Within SevenNet-0 (machine-learned potential), cubic Ba2CdSeO6 (Fm-3m) is found to have an aggregate compressional wave velocity VP of 5.163 km s⁻¹, a transverse elastic wave velocity in the polycrystal of 2.708 km s⁻¹ and a Debye characteristic temperature from elastic data of 371.8 K.

Within SevenNet-l3i5 (machine-learned potential), trigonal LaCuSeSO8 (P3m1) is found to have an average volume per atom of 14.5 Å³ per atom.

Cu2Al3 (P-3m1) (-1.6% biaxial strain in the (10-10) plane) was studied in DFT-HSE06, where its electronic DOS in a window of about ±0.2 eV centered on the Fermi energy equals 0.183 states/eV per atom.

trigonal InGa7Se5S3 (P3m1) (-3% biaxial strain in the (0001) plane) was studied in rev-vdW-DF2, where its average volume per atom equals 23.3 Å³ per atom.

Within DFT-HSE06, Fe6Pt3PdNi2 (P4/mmm) is found to have a net spin moment of 1.83 μB per atom.

trigonal CsMnFeO6 (P-31m) was studied in DFT-r2SCAN (remark: not the ground state), where its net spin moment equals 0.44 μB per atom.

Within rev-vdW-DF2, hexagonal LaFI2 (P63/mmc) is found to have an E_form of -2.75 eV per atom.

Within EAM (force field), Co2Al5 (P63/mmc) (+1.6% biaxial strain in the (11-20) plane, other dimensions held) (remark: doubtful: the cells may differ in a second way, such as a distortion that only some of them made, so their differences needn't come from the stated change) is found to have a strain energy Es of -2.519 meV/atom and a ⟨σ∥⟩ (tension positive) of -0.204 GPa.

Within DFT-r2SCAN, orthorhombic VRuCoNi (Pmmm) (remark: doubtful) is found to have an electronic DOS in a window of about ±0.2 eV centered on the Fermi energy of 0.586 states/eV per atom, a Fermi-surface average of vF of 3.835 10⁵ m/s, an electron spin polarization in an energy window around EF of -41.51 %, a modulus of rigidity (Hill average) of 120.5 GPa, a VRH Young's modulus of 306.2 GPa and a highest spin magnetic moment among all atomic sites of 1.627 μB.

tetragonal Pd2CoNiGe2 (P-4m2) was studied in DFT (LDA), where its electronic DOS in a window of about ±0.2 eV centered on the Fermi energy equals 0.427 states/eV per atom.

Within PBEsol+D3, H8NC3Cl (P21/c) (+1.2% uniaxial strain along [010]) is found to have a harmonic average of the effective mass of holes over crystal directions of 3.627 mₑ.

Within PET-OMat-S+D3(BJ) (machine-learned potential), rhombohedral Ti2PtNiSi2 (R3m) is found to have a bulk modulus B of 171 GPa.

Within HSE06+D3(BJ), monoclinic LiBiO2 (P21/m) (remark: doubtful: it includes the strain energy of another functional's geometry) is found to have an E_form of -1.53 eV per atom.

Within r²SCAN+SOC, cubic MnPtCoGe (F-43m) is found to have an electronic DOS in a window of about ±0.2 eV centered on the Fermi energy of 0.205 states/eV per atom, a highest spin magnetic moment among all atomic sites of 3.871 μB and a maximum absolute local orbital moment of 0.039 μB.

NaNi2AlSe4 (I-42m) was studied in PET-OMat-S (machine-learned potential), where its modulus of rigidity (Hill average) equals 15.85 GPa, its VRH Young's modulus equals 43.04 GPa, its elastic modulus C11 equals 103.6 GPa, its elastic modulus C12 equals 64.23 GPa, its elastic modulus C13 equals 39.42 GPa and its elastic modulus C33 equals 41.45 GPa.

Within DFT-r2SCAN, monoclinic Ba2Cu2Cd2O5 (C2/m) is found to have an E_form of -1.56 eV per atom.